| crystal | space group | case | method | result |
|---|---|---|---|---|
| černýite (copper cadmium tin sulfide) | - | Bi_Cd defect, 1-in-4 replacement | r²SCAN | a-axis lattice constant 5.650 Å; c 10.91 Å; mean distance between the dopant and its 4 nearest neighbours 2.717 Å; change in average atomic volume 2.664 % |
| CGa2Ti6 | P4/mmm, tetragonal | - | r²SCAN | a-axis lattice constant 4.127 Å; c 7.978 Å |
| BaBiHgRb | F-43m, cubic | - | HSE06 | a-axis lattice constant 8.590 Å; theoretical density 6.626 g/cm³; average nearest-neighbor distance 3.720 Å; minimum interatomic distance 3.720 Å |
| CCuNS | P63mc, hexagonal | Sc_Cu defect, 1-in-8 replacement | r²SCAN | a-axis lattice constant 3.854 Å; c 10.96 Å; mean dopant–nearest-neighbour distance 2.063 Å; change in average atomic volume 3.930 % |